First-principles data

Compound & Symmetry & Case & Method & Distance from the B atom to its nearest neighbour, O (charge +3) [Å] & Displacement of the B atom from the lattice site (charge +3) [Å] & Distance from the B atom to its nearest neighbour, O (charge 0) [Å] & Displacement of the B atom from the lattice site (charge 0) [Å] & Distance from the B atom to its nearest neighbour, O (charge -1) [Å] & Displacement of the B atom from the lattice site (charge -1) [Å] \\
\hline
ordered Hf$_{0.5}$Zr$_{0.5}$O$_{2}$ & P2$_{1}$ & boron atom occupying a zirconium lattice site (BZr), ordered alloy & DFT (r2SCAN) & 1.46 & 0.88 & 1.37 & 1.25 & 1.37 & 1.25 \\